Ag2ZnSiS2Te2 (space group C2) was studied in HSE06 hybrid DFT, where its calculated lowest direct band-gap energy E_dir equals 1.660 eV and its median of the energy distribution of optical transitions equals 5.504 eV. AgCuAu2Sn2 (space group Immm) (+2% uniaxial strain along [100]) was studied in GGA-PBEsol, where its atomic volume equals 18.8 Å³ per atom. Within rVV10, Tl2HCl (space group P4/mmm) is found to have a second-order elastic constant C13 of 6.19 GPa, a second-order elastic constant C33 of 61.06 GPa, a second-order elastic constant C44 of 2.59 GPa and a Poisson's ratio (Voigt–Reuss–Hill average) of 0.354. Within SevenNet-0 (machine-learned potential), Co3CuAg4 intermetallic (space group P4/mmm) is found to have a ΔHf of 0.38 eV per atom.